Calculated properties

Q: What does r²SCAN give for Ag8CuSn2 [C2/m]?
A: The mean Ag–neighbor distance (9 nearest neighbors) is 2.917 Å.